We ran GGA-PBE on Mn4Se3Te in Pmm2 and found that its volume is 20.1 Å^3/atom.

When LaScSi2O7 in C2 (+1.6% (010) biaxial strain) is calculated with r2SCAN meta-GGA, the volume is 13.0 Å^3/atom.

We ran GGA-PBE on Al4P3As in Cm (uniaxially strained by -3.6% along [010]) and found that its calculated minimum direct band gap is 1.417 eV.

When Nb2Pt3Co3 in P-4m2 is calculated with r2SCAN meta-GGA, the magnetization M is 0.17 μB/atom.

When caesium peroxide in Immm is calculated with GGA-PBE, the min. optical phonon freq. at Γ (imag. as negative) is 62.75 cm-1.

We ran HSE06 hybrid DFT on sodium hexafluorogallate in Fm-3m (in the Na3InF6 lattice) and found that its calculated energy band gap is 7.26 eV.

When Ba3TiO5 in I4/mcm is calculated with B3LYP, the calculated minimum direct band gap is 4.488 eV.

We ran HSE06@PBE on a sheet of Mo2S3Se (+2.4% biaxial strain in its plane) (remark: doubtful) and found that its IP is 5.99 eV.

When AgNiCrF6 in C2/c is calculated with PBE+U, the volume is 15.4 Å^3/atom.

When PdRu3SiGe3 in Pm is calculated with SevenNet-0 (machine-learned potential), the min. optical phonon freq. at Γ (imag. as negative) is 52.67 cm-1.

When W2SSe3 in P3m1 is calculated with HSE06@PBE (remark: doubtful: the k-points may have missed a band edge, or a crossing of bands), the calculated energy band gap is 1.23 eV.

We ran GGA-PBEsol on CdZn2S3 in P3m1 (+1.6% biaxial strain in the (0001) plane) and found that its volume is 21.4 Å^3/atom.